Computed values

transition state 2 of the aqueous-phase In(OH)2(H2O)-AsH2 + HF reaction (In–As scission, cluster model of InAs), no further explicit waters, etchant at 1 mol/L, a path on which the metal first binds the new group; at this point: In-F forms and H transfer by ωB97M-V/SMD//B3LYP-D4 => In-As Wiberg bond order (bond to the leaving group) 0.64, IAO net charge q(In) of the central atom 1.49 e, partial charge on the leaving arsenic from intrinsic atomic orbital analysis 0.35 e, Wiberg bond index (WBI) for the incipient In–F bond 0.12
the first intermediate in the aqueous oxidation of the In-As bond of In(OH)2(H2O)-AsH2 (a cluster model of InAs) by H2O2, no further explicit waters, etchant at 1 mol/L, multistep oxidation; at this point: with the bond whole and no new group other than water on the metal after the oxidant has split by ωB97M-V/SMD//B3LYP-D4 => In-As Wiberg bond order (bond to the leaving group) 0.70, IAO net charge q(In) of the central atom 1.43 e, partial charge on the leaving arsenic from intrinsic atomic orbital analysis 0.84 e
second intermediate of aqueous In-As bond oxidation by Cl2 in the InAs cluster model In(OH)2(H2O)-AsH2, 3 further explicit waters, etchant at 1 mol/L, multistep oxidation; at this point: with the bond whole and a new group other than water on the metal after the oxidant has split by ωB97M-V/SMD//B3LYP-D4 => In-As Wiberg bond order (bond to the leaving group) 0.32, IAO net charge q(In) of the central atom 1.36 e, partial charge on the leaving arsenic from intrinsic atomic orbital analysis 0.54 e, Wiberg bond index of the newly formed In–Cl bond 0.63
TS3 (In(OH)2(H2O)-AsH2 + HF, In–As cleavage path, InAs cluster model, aq.), 1 further explicit water, etchant at 1 mol/L, a path on which the metal first binds the new group; at this point: In-As breaks by ωB97M-V/SMD//B3LYP-D4 => In-As Wiberg bond order (bond to the leaving group) 0.12, IAO net charge q(In) of the central atom 1.59 e, partial charge on the leaving arsenic from intrinsic atomic orbital analysis 0.15 e